DFT results

With PET-MAD-S 1.6 (machine-learned potential), we obtain for SrCaAg2P2 (P-3m1) a formation energy from the elements of -0.88 eV per atom. With GGA-PBEsol, we obtain for Ni₂LaMgP₂ (P3̄m1) (-1% (112̄0) biaxial strain) a calculated electronic band gap of 0.00 eV.